{"formula": "HgP2", "sg": "Pna21", "xc": "r2SCAN shifted to the HSE06 gap", "refractive index at long wavelengths": 3.28, "electronic permittivity": 10.8, "refractive index at 589 nm": 4.15, "birefringence at long wavelengths": 0.035, "birefringence at 589 nm": 0.215, "onset of direct absorption at 1 per μm [eV]": 2.13}
{"formula": "ZnNiGeO4", "sg": "#91", "xc": "r2SCAN+U shifted to the HSE06 gap", "refractive index at long wavelengths": 1.96, "electronic permittivity": 3.83, "refractive index at 589 nm": 2.00, "birefringence at long wavelengths": 0.001, "birefringence at 589 nm": 0.001, "Abbe number": 35}
{"formula": "Tl3TiSb3S8", "sg": "#166", "xc": "r2SCAN+rVV10 shifted to the HSE06 gap", "refractive index at long wavelengths": 3.91, "electronic permittivity": 15.3, "refractive index at 589 nm": 3.45, "birefringence at long wavelengths": 0.520, "birefringence at 589 nm": 1.340, "onset of direct absorption at 1 per μm [eV]": 1.18}
{"formula": "C9H21ClF3N3Si", "sg": "#161", "xc": "r2SCAN+rVV10 shifted to the HSE06 gap", "refractive index at long wavelengths": 1.59, "electronic permittivity": 2.52, "refractive index at 589 nm": 1.60, "birefringence at long wavelengths": 0.010, "birefringence at 589 nm": 0.010, "Abbe number": 67}
{"formula": "CaSn2Se3", "sg": "#164", "xc": "r2SCAN+rVV10 shifted to the HSE06 gap", "refractive index at long wavelengths": 3.59, "electronic permittivity": 12.9, "refractive index at 589 nm": 4.60, "birefringence at long wavelengths": 0.048, "birefringence at 589 nm": 0.669, "onset of direct absorption at 1 per μm [eV]": 1.22}
{"formula": "CsLuP2O7", "sg": "#14", "xc": "r2SCAN shifted to the HSE06 gap", "refractive index at long wavelengths": 1.60, "electronic permittivity": 2.56, "refractive index at 589 nm": 1.61, "birefringence at long wavelengths": 0.016, "birefringence at 589 nm": 0.017, "Abbe number": 73}
{"formula": "half-Heusler TiNiGe", "sg": "#216", "xc": "r2SCAN shifted to the HSE06 gap", "refractive index at long wavelengths": 4.37, "electronic permittivity": 19.1, "refractive index at 589 nm": 5.66, "onset of direct absorption at 1 per μm [eV]": 1.85, "calculated onset above band gap [eV]": 1.00, "onset of direct absorption at 10 per μm [eV]": 1.86}
{"formula": "Ho7PtI12", "sg": "#148", "xc": "r2SCAN+rVV10 shifted to the HSE06 gap", "refractive index at long wavelengths": 3.02, "electronic permittivity": 9.13, "refractive index at 589 nm": 2.73, "birefringence at long wavelengths": 0.454, "birefringence at 589 nm": 0.942, "onset of direct absorption at 1 per μm [eV]": 0.59}
{"formula": "ZnNiFeO(PO4)2", "sg": "#62", "xc": "r2SCAN+U shifted to the HSE06 gap", "refractive index at long wavelengths": 2.67, "electronic permittivity": 7.14, "refractive index at 589 nm": 1.49, "birefringence at long wavelengths": 0.658, "birefringence at 589 nm": 0.374, "onset of direct absorption at 1 per μm [eV]": 1.06}
{"formula": "K2SbBr5", "sg": "C2", "xc": "r2SCAN+rVV10 shifted to the HSE06 gap", "refractive index at long wavelengths": 1.89, "electronic permittivity": 3.59, "refractive index at 589 nm": 2.07, "birefringence at long wavelengths": 0.024, "birefringence at 589 nm": 0.230, "onset of direct absorption at 1 per μm [eV]": 2.36}
{"formula": "MnZrTaO6", "sg": "#102", "xc": "r2SCAN+U shifted to the HSE06 gap", "refractive index at long wavelengths": 2.16, "electronic permittivity": 4.67, "refractive index at 589 nm": 2.23, "birefringence at long wavelengths": 0.193, "birefringence at 589 nm": 0.210, "Abbe number": 19}
{"formula": "LiFePO4", "sg": "Pnma", "measured": "refractive index 1.702 (triphylite, at 589 nm, greatest principal value), size of the birefringence 0.008 (triphylite)", "xc": "r2SCAN+U shifted to the HSE06 gap", "refractive index at long wavelengths": 1.71, "electronic permittivity": 2.91, "refractive index at 589 nm": 1.72, "birefringence at long wavelengths": 0.014, "birefringence at 589 nm": 0.013, "Abbe number": 57}
{"formula": "Ag3TaTe2Se2", "sg": "Cmm2", "xc": "r2SCAN+rVV10 shifted to the HSE06 gap", "refractive index at long wavelengths": 2.60, "electronic permittivity": 6.75, "refractive index at 589 nm": 2.91, "birefringence at long wavelengths": 0.066, "birefringence at 589 nm": 0.148, "onset of direct absorption at 1 per μm [eV]": 2.51}
{"formula": "LuCu2O4", "sg": "#15", "xc": "r2SCAN shifted to the HSE06 gap", "refractive index at long wavelengths": 2.64, "electronic permittivity": 6.97, "refractive index at 589 nm": 3.71, "birefringence at long wavelengths": 0.594, "birefringence at 589 nm": 0.770, "onset of direct absorption at 1 per μm [eV]": 1.88}
{"formula": "Cs2BO3", "sg": "#194", "xc": "r2SCAN shifted to the HSE06 gap", "refractive index at long wavelengths": 1.75, "electronic permittivity": 3.05, "refractive index at 589 nm": 2.84, "birefringence at long wavelengths": 0.287, "birefringence at 589 nm": 1.722, "onset of direct absorption at 1 per μm [eV]": 2.02}
{"formula": "Cs2TlCeF6", "sg": "#225", "xc": "r2SCAN+U shifted to the HSE06 gap", "refractive index at long wavelengths": 1.55, "electronic permittivity": 2.39, "refractive index at 589 nm": 1.56, "Abbe number": 52, "onset of direct absorption at 1 per μm [eV]": 5.50, "calculated onset above band gap [eV]": 1.59}